First-principles data

Ga2B2N3P (#160); HLE16; hole conductivity effective mass (directional harmonic mean): 0.406 m_0
delafossite CuInO2 (R-3m), +4.5% shear strain between [1-100] and [11-20]; HSE06 hybrid DFT (remark: doubtful); hole conductivity effective mass (directional harmonic mean): 2.108 m_0
iron digermanide (#136); SevenNet-l3i5 (machine-learned potential); mean atomic volume: 17.5 Å³ per atom
TiSHCl (#160), (0001) plane strained biaxially by -1.6%; rVV10; calculated direct band gap: 1.472 eV
C7H11NO5 (#2); r2SCAN+D3(BJ); calculated direct band gap: 3.006 eV
ordered Hf0.25Ti0.75Si0.5Ge0.5 (#6); r2SCAN meta-GGA; a: 5.105 Å; b: 3.716 Å; lattice parameter c: 6.716 Å; D_calc: 6.823 g/cm3; mean nearest-neighbour (NN) spacing: 2.547 Å; lattice angle β of the conventional cell: 90.55 degrees
Mo3W3Si2 (R32), +1% biaxial strain in the (0001) plane; HSEsol+SOC; D(E) averaged from about 0.2 eV below to about 0.2 eV above EF: 0.329 states/eV per atom; strain energy Es: 4.507 meV per atom; half-trace of the in-plane stress tensor (compression negative): 4.952 GPa
YbPd2Pt (#123), (001) plane strained biaxially by +0.8%; r2SCAN meta-GGA (remark: doubtful: the average over energy may be far from the value at the Fermi level itself, and can even change the other way); D(E) averaged from about 0.2 eV below to about 0.2 eV above EF: 4.517 states/eV per atom